First-principles data

| crystal | space group | case | method | remark | result |
|---|---|---|---|---|---|
| monoclinic HfO2 | P21/c | Te on O's site, on the O site with 4 Hf neighbours at a mean 2.20 Å, net spin 1 μB at charge +3 and 0 μB at charge +2, in a metastable form at charge +2 | DD-r2SCAN | it has rearranged away from the named sites; one charge is never the lowest (negative U); the host also self-traps holes; such barriers missed their lab check, and real ones can be far lower | classical activation energy for hole capture at charge +2, from the CC diagram 0.78 eV; Marcus-theory energy barrier to hole capture, initial charge +2 0.43 eV |
| beta-Si$_3$N$_4$ | - | Ag$_{i}$, net spin 0 μB at charge +1 and 1 μB at charge 0 | DD-r2SCAN | from an extrapolated curve; such barriers missed their lab check, and real ones can be far lower | height of the crossing point above the initial-state minimum in the configuration coordinate diagram, electron capture at q = +1 0.33 eV |
| 4H-SiC | P6$_3$mc, #186 | Co$_{i}$, net spin 1 μB at charge 0 and 0 μB at charge -1 | HISS | one charge is never the lowest (negative U); such barriers missed their lab check, and real ones can be far lower | height of the crossing point above the initial-state minimum in the configuration coordinate diagram, electron capture at q = 0 0.46 eV; Marcus barrier height for electron trapping at the defect with charge 0 0.36 eV |
| InGaZnO$_4$ | P2/m, #10 | Vac$_{O}$–Vac$_{Zn}$ complex, with its cations ordered, on the O site with 2 Ga + 2 Zn neighbours at a mean 1.99 Å, net spin 1 μB at charge +1 and 0 μB at charge 0 | HSE06 | one charge is never the lowest (negative U); the carrier changes its orbital on the way; such barriers missed their lab check, and real ones can be far lower | height of the crossing point above the initial-state minimum in the configuration coordinate diagram, electron capture at q = +1 0.38 eV; Marcus barrier height for electron trapping at the defect with charge +1 0.67 eV; Marcus-theory energy barrier to hole capture, initial charge 0 0.03 eV |